DFT results

We ran HSE06+D3 on GaSI (space group Pca2₁) and found that its cell volume per atom is 29 Å³ per atom.